According to PBE, a 2D form of aurous chloride (remark: doubtful) has a mean nearest-neighbour distance of 2.365 Å, a thickness t measured between outermost atomic centres of 3.598 Å, a lattice parameter a of 6.141 Å, a unit-cell parameter b of 6.212 Å and an average nearest-neighbor distance at the 2-coordinate Cl site of 2.365 Å.
According to PBE, CdMgSSe [No. 156] (+1.5% biaxial strain in the (11-20) plane, other dimensions held) has a mean nearest-neighbour distance of 2.588 Å, a shortest Cd–X distance (X in the first shell) of 2.591 Å and a longest center-to-vertex distance in the Cd coordination polyhedron of 2.658 Å.